Calculated properties

According to rev-vdW-DF2, Pt substituting for S in free-standing monolayer 1T-SnS2 (remark: a lower bound, as the guest's own compounds aren't counted; not checked against measurements) has a ΔEf, neutral charge state, Sn-rich, Pt supplied by fcc Pt of 1.12 eV and a ΔEf, neutral charge state, S-rich, Pt supplied by fcc Pt of 1.68 eV. At the CCSD(T)//ωB97X-D3(BJ) level, the gas-phase dissociative ionization e⁻ + MoCl4(OMe) → MoCl3(OMe) + Cl⁺ + 2 e⁻ (remark: not checked against measurements; some of this molecule's thresholds have a large triples correction) shows a thermochemical threshold at 0 K of 15.30 eV. At the DFT-r2SCAN level, an O atom (bonded to 3 In; 3.78 Å from the defect) at interstitial H (charge -1; as H on metal; nearest metals In at 1.8 Å, In at 2.3 Å, In at 2.7 Å, In at 3.0 Å and Ga at 3.2 Å) in amorphous InGaZnO_x (In/Ga/Zn molar ratio 3/1/1) (remark: not checked against measurements; a learned potential made the glass; usually not the lowest form at this charge; without the cell's charged background, about 0.2 eV higher per unit of positive charge; with the core hole its sign may differ) shows an O 1s binding energy shift in the initial-state approximation, relative to the O mean in the pristine film of -0.23 eV and an initial-state contribution to the O 1s binding energy shift, referenced to the same atom with no defect present of -0.04 eV. According to PW6B95-D3(BJ)//ωB97X-D3(BJ), the gas-phase ligand exchange Mo(CH2CHCH2)Cp(CO)2 + AlI3 → MoCpI(CO)2 + Al(CH2CHCH2)I2 (remark: not checked against measurements) has a ΔH of reaction at 298 K of 120.8 kJ/mol. According to ωB97M-V/C-PCM//B3LYP-D4, the oxidation of the Ga–P bond in Ga(OH)2(H2O)-PH2 (a cluster model of GaP) by aqueous H2O2 in the presence of H3O⁺ (3 further explicit waters, etchant at 1 mol/L, its parts already together, multistep oxidation) (remark: this method missed its lab check; includes the metal's uptake of water; the metal may hold too few waters) has a Gibbs energy of the first transition state relative to the separated reactants, 3 H transfers, 25 °C of 17.1 kJ/mol, a ΔG(INT1) relative to the separated reactants, bond intact and no new ligand but water on the metal, 25 °C of -36.0 kJ/mol, a TS2 free energy at 25 °C referenced to infinitely separated reactants (Ga-O bond forming, 2 H transfers) of 2.2 kJ/mol and a Gibbs free energy change at 25 °C from the separated reactants to the second intermediate, with the bond intact and a new non-water ligand on the metal center of -47.2 kJ/mol. At the RPBE//rev-vdW-DF2 level, SiH3N(CH3)2 on Si-terminated CoSi2(111) with 3.4 acac nm⁻² preadsorbed (1.49 nm² cell, acac: acetylacetonate) (remark: the layer has a lower arrangement that the search missed; a rough estimate, and no saddle; the path's top lies elsewhere) shows an energy barrier for the molecule to penetrate the adlayer, relative to the gas phase of 2.52 eV. According to TASK on r2SCAN geometries, Ge-doped InAlP2 (P4̅m2), 3.12% Ge_P, 6.8×10²⁰ cm⁻³ (ordered alloy, periodic array of neutral dopants, at the undoped r2SCAN lattice, no spin-orbit coupling) (remark: not checked against measurements) has a doping-induced energy shift of the lowest sublevel of the split minority-spin conduction band minimum of 0.001 eV, a spectral weight of the lowest minority-spin CBM-derived level of 49 %, a doping-induced shift of the second-lowest level of the split conduction band edge (minority spin) of 0.046 eV and a host CBM character of the second-lowest CBM-derived minority-spin level of 49 %. At the DFT-HSE06 level, Ni substituting for Y in cubic Y2O3 (charge -2, spin 1/2, on the Y site with 6 O at a mean 2.28 Å, about C1 symmetry, nucleus: O with 1 Ni at 2.01 Å and 3 Y at 2.21 to 2.31 Å, 2.01 Å from the atom with the most spin) shows a Fermi contact hyperfine coupling a_iso of ¹⁷O of -0.37 MHz, an axial component of the ¹⁷O hyperfine tensor, (A∥ − A_iso)/2 of -3.15 MHz, a ¹⁷O quadrupole coupling constant of -2.83 MHz, an EFG asymmetry parameter η of 0.43, a ∫(ρ↑ − ρ↓) dV over the atom's Voronoi cell of 0.009 electrons and a p-orbital spin population in the atom's PAW sphere of 0.006 electrons.